DFT results

Within LC-ωPBE-D3(BJ)/SMD//B3LYP-D4 with no outer waters, the aqueous conversion of [Ce(H2PO4)(H2O)7]²⁺ (square antiprismatic, doublet, ligand bound by 1 phosphoryl O, protonated at phosphoryl O ×2) to [Ce(H2PO4)(H2O)8]²⁺ (capped square antiprismatic, doublet, ligand bound by 1 phosphoryl O, protonated at phosphoryl O ×2) (balanced by liquid water; ligand, in any protonation state: phosphate) (remark: not checked against measurements) is found to have a standard Gibbs energy change at 25 °C of 13.3 kJ/mol. the gas-phase ion-pair formation e⁻ + Hthd → (CH3)3CC(O)CHC(OH)C(CH2)(CH3)2⁺ (rearranged) + H⁻ + e⁻ (parent molecule: 2,2,6,6-tetramethyl-3,5-heptanedione (enol)) was studied in ωB97M-V//ωB97X-D3(BJ) (remark: not checked against measurements), where its thermochemical threshold energy at 0 K equals 8.71 eV. Within PBEsol ΔSCF on r²SCAN+rVV10 geometries, a C atom (bonded to 3 H and C) of intact adsorbed EtOH on bare Al(111) (coverage 0.91 per nm²) (remark: not checked against measurements; the hole is probably overscreened in this small cell) is found to have a core-level C 1s binding-energy shift (relative to C bonded to 3 H and C in gaseous EtOH, after adding the adsorbate-free surface's work function) of -0.69 eV. Within r2SCAN meta-GGA, Na at the W position in WC (space group P-6m2) (chemical potentials bounded by the elemental phases or spontaneous vacancy formation, competing compounds not considered) (remark: not checked against measurements; may not be converged with the cell's size) is found to have a solution energy (W-rich, Na from bulk Na) of 6.42 eV and a solution energy (C-rich, Na from bulk Na) of 5.96 eV. one Si atom replacing C in the vicinity of the SiO2/4H-SiC(1-100) interface (a-SiO2 side, 0.2 Å from interface 1, local coordination 1 O + 3 Si) was studied in TASK (remark: one site in one model; shallow levels aren't counted), where its stable charge with the Fermi level at the VBM of 4H-SiC equals 1 e and its stable charge with the Fermi level at the CBM of 4H-SiC equals 0.00 e. Within HSE06 hybrid DFT, F at the Se position in ZnSe (remark: this method missed its lab check) is found to have a highest stable charge of 1 e and a lowest stable charge of -1 e. the gas-phase reaction GeF4(NH3) → GeF4 + NH3 was studied in a collision-limit estimate on CCSD(T)//PBE0-D3(BJ) (remark: not checked against measurements), where its log10 of an upper bound on the high-pressure rate constant in s⁻¹ (200 °C) equals 9.8, its log10 of an upper bound on the high-pressure rate constant in s⁻¹ (300 °C) equals 11.1 and its log10 of an upper bound on the high-pressure rate constant in s⁻¹ (400 °C) equals 11.9. Within DFT (PBEsol), C interstitial at the asymmetric 86° (8 -9 1 5)/(4 -3 -1 -15) grain boundary in hcp Ru (position 62 in the MLIP stability order of 84 sites (most stable = 1), coverage of 0.97 solute atoms per nm²) (remark: not checked against measurements) is found to have a segregation energy from its most stable site in bulk Ru (negative if bound) of -0.03 eV. lanthanum-doped Hf0.5Zr0.5O2 in the polar Pca2_1 phase, La on 6.25% of cation sites with compensating V_O on 1.56% of O sites ((001) film, -2% biaxial strain, one Hf15Zr15La2O63 SQS, lowest-barrier unconstrained switching path found, 32 f.u.) was studied in r²SCAN+rVV10, where its volume per cation site (at the transition state) equals 33.16 Å³ and its calculated band gap (at the transition state) equals 4.21 eV. A B atom (in B2H6; bonded to 3 H, and to O of the surface) of reacted B2H6 (rearranged) on clean monoclinic HfO2(-111) surface (surface coverage 0.76 nm⁻²) was studied in PBEsol ΔSCF on r²SCAN+rVV10 geometries (remark: its lab check passed, but had no case like this; other products may be lower), where its core-level B 1s binding energy (from the vacuum level of the adsorbate-free surface, calibrated to one measured line) equals 195.83 eV. Within rev-vdW-DF2//r²SCAN+rVV10, the reaction Al(iBu)3 → C12H26Al* + H* (by C-H scission; Al(iBu)3 = triisobutylaluminium) on bare molybdenum(110) (1.54 nm² surface unit cell) (remark: r2SCAN+rVV10 missed its lab check on barriers; a lower path may exist) is found to have an activation barrier (from the adsorbed state) of 0.46 eV and a transition-state energy (relative to the separated reactants) of -2.13 eV. Within rev-vdW-DF2, Ru(PF3)4 adsorbed on Al-terminated RuAl(100) (remark: this method missed its lab check; some starts fell apart, so it may be short-lived) is found to have a formation energy (against Ru(s), HF(g), PH3(g) and H2(g)) of -9.58 eV. a single gas-phase pair of neutral Cr and La atoms (ΔE = E_pair − ΣE_atom, lowest electronic state identified) was studied in scalar-relativistic PBE0 (remark: not checked against measurements), where its interaction energy (0.3 Å apart) equals 8379.8 eV, its interaction energy (0.35 Å apart) equals 5656.6 eV, its interaction energy (0.4 Å apart) equals 3973.7 eV, its interaction energy (0.45 Å apart) equals 2840.5 eV, its interaction energy (0.5 Å apart) equals 2030.4 eV and its interaction energy (0.6 Å apart) equals 1089.4 eV. Within r²SCAN + a Boltzmann size-effect model, Ni2Si (space group Pnma) ((100) top surface, current in that plane and perpendicular to [010], single crystal with fully diffuse surfaces) (remark: not checked against measurements; its bulk resistivity comes from a calculation that missed its lab check) is found to have a square-wire resistivity at 295 K (5 nm wide) of 44.1 μΩ cm, a square-wire resistivity at 295 K (10 nm wide) of 31.9 μΩ cm and a square-wire resistivity at 295 K (20 nm wide) of 25.8 μΩ cm. rutile TiO2 with 1 Ca for Ti and 2 Ta for Ti in 8 formula units (lowest arrangement found, stress-free, space group Cm) was studied in r²SCAN+rVV10 (remark: not checked against measurements), where its effective coordination number of Ta equals 5.8, its largest displacement of Ta from its ideal site equals 0.06 Å, its mean bond length of Ca equals 2.218 Å, its shortest bond of Ca equals 2.166 Å, its effective coordination number of Ca equals 5.9 and its largest displacement of Ca from its ideal site equals 0.04 Å. Within ωB97M-V/SMD//B3LYP-D4 with no outer waters, [Co(C3H4N2)(OH)(H2O)4]2+ (solvent: water) (octahedral, singlet, ligand bound by 1 ring N, protonated at ring N; ligand, in any protonation state: pyrazole) is found to have a HOMO energy of -10.060 eV, a LUMO energy (may be a diffuse state) of -0.581 eV, a continuum solvation energy of -875.1 kJ/mol and a dipole moment (about the center of mass) of 7.04 D. A Zn atom (bonded to 4 O; 3.25 Å from the defect) at an O vacancy (charge 0; the missing O was bonded to 3 In and 1 Zn; nearest metals In at 1.9 Å, In at 2.2 Å, Zn at 2.3 Å, In at 2.3 Å and Zn at 3.2 Å) in amorphous In-Ga-Zn oxide (In:Ga:Zn = 4:2:3) was studied in r2SCAN meta-GGA (remark: not checked against measurements; a learned potential made the glass; it may ionize in a larger cell; with the core hole its sign may differ), where its initial-state Zn 1s binding-energy shift (relative to its element's mean in the defect-free film) equals 0.24 eV and its initial-state Zn 1s binding-energy shift (relative to the same atom without the defect) equals -0.04 eV. The reaction O-H* + ZrCl4 → O-ZrCl3* + HCl at a full inhibitor layer of (dimethylamino)trimethylsilane (bound by SiMe3(NMe2) + H* → SiC3H9* + C2H7N; 2.8 per nm²) on amorphous SiO2 with 4.1 OH/nm² (cell footprint 1.45 nm², gas pressure set to 10 Pa) was studied in transition-state theory on r²SCAN+rVV10 (remark: not checked against measurements; one patch of a glass that a learned potential made; the slab has a lower form; with estimated vibrations), where its Arrhenius activation energy of the reaction from the adsorbed state (250 °C) equals 1.07 eV, its log10 of the prefactor of the reaction from the adsorbed state in s⁻¹ (250 °C) equals 11.1, its log10 of the rate constant of the reaction from the adsorbed state in s⁻¹ (250 °C) equals 0.8, its log10 of the reverse rate constant in s⁻¹ (250 °C) equals 10.7 and its log10 of the reaction probability per collision (250 °C) equals -11.2. Within DD-PBE0 on HSE06 geometries, the Si-Ge pair (Si_i–Ge_Si) in Si (charge -1, spin 1/2, about Cs symmetry, nucleus: Ge with 4 Si at 2.34 to 2.53 Å, part of the defect and with the most spin) (remark: probably depends on the cell's size; sensitive to the k-mesh) is found to have a net spin on the atom (in its Voronoi cell) of 0.111 electrons. One Kr atom in organosilicate glass (SiCOH) with CH2 as a quarter of its bridges (modelled as Si32C16O48H32) (at one cell's lowest site, centred 2.74 Å from the nearest atom of the undisturbed glass, closest contact Kr to H 2.86 Å) was studied in r²SCAN+rVV10 (remark: not checked against measurements; the glass is a bond-switching model), where its solution energy (from the free gas, negative if bound) equals -0.25 eV and its zero-point correction to the solution energy equals 0.01 eV. an isolated pair of neutral Sr and Cd atoms (lowest electronic state found) was studied in scalar-relativistic r²SCAN, where its energy of the next electron configuration found above the lowest (2 Å apart) equals 0.11 eV, its energy of the next electron configuration found above the lowest (2.2 Å apart) equals 0.38 eV, its energy of the next electron configuration found above the lowest (2.4 Å apart) equals 0.34 eV, its energy of the next electron configuration found above the lowest (2.6 Å apart) equals 0.09 eV, its energy of the next electron configuration found above the lowest (2.8 Å apart) equals 0.15 eV and its energy of the next electron configuration found above the lowest (3 Å apart) equals 0.38 eV. Within HSE06 hybrid DFT, wurtzite AlN alloyed with Ga and La at 12.5% and 12.5% of the cation sites, respectively (unstressed, disorder represented by a single Al36Ga6La6N48 quasirandom cell) (remark: the same calculation in r2SCAN+rVV10 missed its lab check) is found to have an optical permittivity perpendicular to c of 4.88 and an optical permittivity along c of 4.99. RuCpEt(CO)2 adsorbed on amorphous Si2N2O with 1.7 NH2, 3.4 OH and 3.4 NH per nm² (intact molecule, surface coverage 0.85 nm^-2) was studied in RPBE-D3//r²SCAN+rVV10 (remark: not checked against measurements; one small patch, and a learned potential made the glass; the surface is metastable, as it has a lower form), where its adsorption energy (negative if bound) equals -0.81 eV. a single gas-phase pair of neutral He and Ar atoms (lowest electronic state found, unrestricted calculation) was studied in scalar-relativistic r²SCAN, where its expectation value of S² (0.6 Å apart) equals 0.00, its expectation value of S² (0.7 Å apart) equals 0.04, its expectation value of S² (0.8 Å apart) equals 0.45, its expectation value of S² (0.9 Å apart) equals 0.20, its expectation value of S² (1 Å apart) equals 0.00 and its expectation value of S² (1.1 Å apart) equals 0.00. Within CCSD(T)//ωB97X-D3(BJ), the gas-phase reaction e + TaF2(NH2) → NH2⁺ + TaF2 + 2e (remark: not checked against measurements; a ground state's spin is unsure) is found to have a thermochemical threshold energy at 0 K of 15.65 eV. Within r²SCAN + T-matrix and Boltzmann transport, Ni at the C position in zinc-blende SiC (defect conc. 1E20/cm³, charge 0) (remark: this method missed its lab check; may not be converged in the phonon mesh) is found to have a reduction of the lattice thermal conductivity at 300 K of 72 % and an added thermal resistivity at 300 K of 5.1 m K/kW. the gas-phase protolysis Ni(CH2CHCH2)Cp + HCOOH → Ni(HCOO)Cp + CH3CHCH2 was studied in r²SCAN-D4//ωB97X-D3(BJ) (remark: the same calculation in ωB97M-V missed its lab check on activation energies), where its activation enthalpy at 298 K (from separated reactants, triplet path) equals 37.9 kJ/mol. The initial uptake of bis(ethylcyclopentadienyl)ruthenium after the inhibitor butylamine (100 Pa; a full layer wherever it stays) on bare Ru(0001) versus methylated amorphous SiO2 (a model of SiOCH), with 2.8 Si-CH3 and 1.4 OH per nm² (precursor at 10 Pa) was studied in transition-state theory on rev-vdW-DF2//r²SCAN+rVV10 (no better than guessing on published processes) (remark: this method missed its lab check on sticking probabilities; first steps on ideal surfaces, not a film's selectivity; one patch of a glass that a learned potential made; the limits are for a further step that takes 1 s or no time; the slab may have a lower form; this approach missed its lab check on selectivity; uptake on Ru(0001) is rough; uptake on SiOCH may be too high), where its lower limit of log10 of the uptake rate on Ru(0001) over that on SiOCH (150 °C) equals 11.7 and its upper limit of log10 of the uptake rate on Ru(0001) over that on SiOCH (150 °C) equals 14.7. Within PBEsol (partly with r²SCAN force constants) + T-matrix and Boltzmann transport, C at the Ga position in α-Ga2O3 (defect charge +1, C in a relaxed off-site position, scattering by free carriers excluded, 1e20 defects per cm³) (remark: the same calculation in r2SCAN missed its lab check on dopants that give free carriers; the defect's scattering is probably a little low) is found to have a mean phonon-defect scattering rate from the force-constant change alone (1.5 THz) of 6.8 ns⁻¹, a mean phonon-defect scattering rate from the force-constant change alone (2 THz) of 22 ns⁻¹, a mean phonon-defect scattering rate from the force-constant change alone (3 THz) of 130 ns⁻¹, a mean phonon-defect scattering rate from the force-constant change alone (4 THz) of 130 ns⁻¹, a mean phonon-defect scattering rate from the force-constant change alone (6 THz) of 140 ns⁻¹ and a mean phonon-defect scattering rate from the force-constant change alone (8 THz) of 170 ns⁻¹. Within harmonic transition-state theory on optB88-vdW//rev-vdW-DF2, the reaction acac* → CH3C(O)CHC(CH2)O* + H* on Rh(211) (acac: acetylacetonate) (remark: the same calculation in rev-vdW-DF2 missed its lab check on barriers) is found to have a log10 of the forward rate constant in s⁻¹ (200 °C) of 6.4, a log10 of the forward rate constant in s⁻¹ (300 °C) of 7.4, a log10 of the forward rate constant in s⁻¹ (400 °C) of 8.2 and a log10 of the backward rate constant in s⁻¹ (300 °C, per site at unit coverages) of 6.0. Within transition-state theory on RPBE//r²SCAN+rVV10, the reaction SiHCl3(g) → SiHCl2* + Cl* (dissociative adsorption; SiHCl2 goes to the Ge atom and Cl to the Si atom) at the two atoms of one dimer (bare Ge and bare Si) on otherwise H-terminated Ge(001)-(2×1) (surface cell area 2.56 nm²) (remark: r2SCAN+rVV10 missed its lab check on barriers) is found to have a log10 of the rate of crossing the barrier in s⁻¹ (from the gas at 1 Torr, per free site, 300 °C) of -4.6, a log10 of the rate of crossing the barrier in s⁻¹ (from the gas at 1 Torr, per free site, 400 °C) of -3.7 and a log10 of the rate of crossing the barrier in s⁻¹ (from the gas at 1 Torr, per free site, 500 °C) of -3.1. Within r²SCAN with semicore states, a Zn atom (bonded to 4 O at 1.93 to 1.98 Å) in Ga-Zn-O in the amorphous phase (Ga:Zn at. ratio 1:1) (defect-free, melt-quenched sample 2) (remark: such values missed their lab check; a learned potential made the glass) is found to have a quadrupole coupling C_Q of ⁶⁷Zn of -7.0 MHz.